Task: estimate the r2SCAN with spin-orbit coupling in second variation result for Fe5CoP3 (Amm2, No. 38).
Answer: orbital moment of the most magnetic atom in r2SCAN 0.041 μB

Task: estimate the r2SCAN with spin-orbit coupling in second variation result for Co2Si-type diiron phosphide.
Answer: orbital moment of the most magnetic atom in r2SCAN 0.050 μB

Task: estimate the r2SCAN with spin-orbit coupling in second variation result for cubic Laves phase YFe2.
Answer: orbital moment of the most magnetic atom in r2SCAN 0.038 μB

Q: What does r2SCAN with spin-orbit coupling in second variation give for CrTeI (P21/m, No. 11)?
A: The orbital moment of the most magnetic atom in r2SCAN is 0.027 μB.

Q: What does r2SCAN with spin-orbit coupling in second variation give for La3Co14Ir (P-62m, No. 189)?
A: The orbital moment of the most magnetic atom in r2SCAN is 0.087 μB.

Task: estimate the r2SCAN with spin-orbit coupling in second variation result for Fe3Ge (I4/mmm, No. 139).
Answer: orbital moment of the most magnetic atom in r2SCAN 0.063 μB

Task: estimate the r2SCAN with spin-orbit coupling in second variation result for FeNi3 (I4/mmm, No. 139).
Answer: orbital moment of the most magnetic atom in r2SCAN 0.047 μB

Task: estimate the r2SCAN with spin-orbit coupling in second variation result for Fe3Sb (P63/mmc, No. 194).
Answer: orbital moment of the most magnetic atom in r2SCAN 0.063 μB

Task: estimate the r2SCAN with spin-orbit coupling in second variation result for Mn3CuPo4 (P-42m, No. 111).
Answer: orbital moment of the most magnetic atom in r2SCAN 0.063 μB

Q: What does r2SCAN with spin-orbit coupling in second variation give for Fe2OsAl (P42/mmc, No. 131)?
A: The orbital moment of the most magnetic atom in r2SCAN is 0.079 μB.

Q: What does r2SCAN with spin-orbit coupling in second variation give for FeCoPt2 (P4/mmm, No. 123)?
A: The orbital moment of the most magnetic atom in r2SCAN is 0.059 μB.

Q: What does r2SCAN with spin-orbit coupling in second variation give for YFe3Co2 (P6/mmm, No. 191)?
A: The orbital moment of the most magnetic atom in r2SCAN is 0.046 μB.

Task: estimate the r2SCAN with spin-orbit coupling in second variation result for hexagonal iron germanide.
Answer: orbital moment of the most magnetic atom in r2SCAN 0.045 μB

Task: estimate the r2SCAN with spin-orbit coupling in second variation result for MnFe4B2P (I4/mcm, No. 140).
Answer: orbital moment of the most magnetic atom in r2SCAN 0.011 μB

Task: estimate the r2SCAN with spin-orbit coupling in second variation result for Fe12BP5 (P-62m, No. 189).
Answer: orbital moment of the most magnetic atom in r2SCAN 0.041 μB

Task: estimate the r2SCAN with spin-orbit coupling in second variation result for Mn6AlGe (P4/mmm, No. 123).
Answer: orbital moment of the most magnetic atom in r2SCAN 0.010 μB

Task: estimate the r2SCAN with spin-orbit coupling in second variation result for Co2IrSb (I-4m2).
Answer: orbital moment of the most magnetic atom in r2SCAN 0.052 μB

Task: estimate the r2SCAN with spin-orbit coupling in second variation result for NiTe (P4/nmm).
Answer: orbital moment of the most magnetic atom in r2SCAN 0.027 μB

Q: What does r2SCAN with spin-orbit coupling in second variation give for D019 Fe3Sn?
A: The orbital moment of the most magnetic atom in r2SCAN is 0.057 μB.

Task: estimate the r2SCAN with spin-orbit coupling in second variation result for Cr3TiTe6 (P-31m, No. 162).
Answer: orbital moment of the most magnetic atom in r2SCAN 0.042 μB

Task: estimate the r2SCAN with spin-orbit coupling in second variation result for ZrCo3 (R-3m).
Answer: orbital moment of the most magnetic atom in r2SCAN 0.097 μB

Q: What does r2SCAN with spin-orbit coupling in second variation give for CaCu5-type YFe5?
A: The orbital moment of the most magnetic atom in r2SCAN is 0.039 μB.

Q: What does r2SCAN with spin-orbit coupling in second variation give for MnPo2 (R-3m, No. 166)?
A: The orbital moment of the most magnetic atom in r2SCAN is 0.135 μB.

Task: estimate the r2SCAN with spin-orbit coupling in second variation result for Mn2PbAs2 (I4/mmm, No. 139).
Answer: orbital moment of the most magnetic atom in r2SCAN 0.024 μB